We ran r²SCAN+DMFT at 600 K on MnSb<sub>2</sub>Se<sub>4</sub> (C2/m, no. 12) (double counting: following, kelvin: 600) and found that its magnetic-ion character at the poorer band edge in DMFT, set to 0 if gapless or if a wide band determines the gap is 1 %.
When Ru<sub>4</sub>Cu<sub>3</sub>SrO<sub>12</sub> (Im-3, no. 204) (double counting: fixed, kelvin: 600) is calculated with r²SCAN+DMFT at 600 K with a fixed double counting, the magnetic-ion character at the poorer band edge in DMFT, set to 0 if gapless or if a wide band determines the gap is 0.00 %.
We ran PBEsol+DMFT at 600 K with a fixed double counting on CsCl-type RhMn (double counting: fixed, kelvin: 600) and found that its magnetic-ion character at the poorer band edge in DMFT, set to 0 if gapless or if a wide band determines the gap is 0.00 %.
When IrFeO<sub>4</sub> (I4<sub>1</sub>md, no. 109) (double counting: following, kelvin: 600) is calculated with PBEsol+DMFT at 600 K, the magnetic-ion character at the poorer band edge in DMFT, set to 0 if gapless or if a wide band determines the gap is 0.00 %.
We ran r²SCAN+DMFT at 600 K with a fixed double counting on PtNiSc<sub>2</sub> (Fm-3m, no. 225) (double counting: fixed, kelvin: 600) and found that its magnetic-ion character at the poorer band edge in DMFT, set to 0 if gapless or if a wide band determines the gap is 0.00 %.
We ran r²SCAN+DMFT at 600 K on Cu2NiO3 (Pmmn) (double counting: following, kelvin: 600) and found that its magnetic-ion character at the poorer band edge in DMFT, set to 0 if gapless or if a wide band determines the gap is 53 %.
When orthorhombic VCaO<sub>3</sub> (Pnma, no. 62) (double counting: following, kelvin: 600) is calculated with r²SCAN+DMFT at 600 K, the magnetic-ion character at the poorer band edge in DMFT, set to 0 if gapless or if a wide band determines the gap is 0.00 %.
When 3R-NbS2 (R3m) (double counting: following, kelvin: 600) is calculated with r²SCAN+DMFT at 600 K, the magnetic-ion character at the poorer band edge in DMFT, set to 0 if gapless or if a wide band determines the gap is 0.00 %.
We ran r²SCAN+DMFT at 600 K on perovskite TiLaO<sub>3</sub> (Pnma, no. 62) (double counting: following, kelvin: 600) and found that its magnetic-ion character at the poorer band edge in DMFT, set to 0 if gapless or if a wide band determines the gap is 0.00 %.
We ran PBEsol+DMFT at 600 K on MnCuSr<sub>3</sub>O<sub>6</sub> (C2/c, no. 15) (double counting: following, kelvin: 600) and found that its magnetic-ion character at the poorer band edge in DMFT, set to 0 if gapless or if a wide band determines the gap is 26 %.
We ran r²SCAN+DMFT at 600 K on CuBa<sub>2</sub>Si<sub>2</sub>O<sub>7</sub> (P-42<sub>1</sub>m, no. 113) (double counting: following, kelvin: 600) and found that its magnetic-ion character at the poorer band edge in DMFT, set to 0 if gapless or if a wide band determines the gap is 61 %.
We ran PBEsol+DMFT at 600 K on WMn<sub>3</sub>O<sub>6</sub> (R-3, no. 148) (double counting: following, bands: pbesol, kelvin: 600) and found that its magnetic-ion character at the poorer band edge in DMFT, set to 0 if gapless or if a wide band determines the gap is 1 %.